Simulation summary

PBEsol predicts that the (10-10) surface of Sc3RuRh2Ga3 in P-62m (6.3 Å film) has a DOS within ~0.2 eV of E$_{F}$ of 0.636 states/eV per atom.
PBEsol gives the (100) surface of Pd2Au2Bi in P4/mbm (10.8 Å film) a DOS within ~0.2 eV of E$_{F}$ of 0.479 states/eV per atom.
LDA gives Y$_{3}$ScC$_{2}$Se$_{2}$ in P3m1 a DOS within ~0.2 eV of E$_{F}$ of 0.078 states/eV per atom.
HSE06 gives the (0001) surface of IrRh3Cu3 in P63/m (6.5 Å film) a DOS within ~0.2 eV of E$_{F}$ of 0.656 states/eV per atom.